Bi2PY3 (P-3m1), neutral antisite P on the Bi sublattice (P_Bi), 24-atom cell by r²SCAN => mean outward shift of the defect site's first shell of neighbours -0.157 Å, largest shift of a host atom 0.165 Å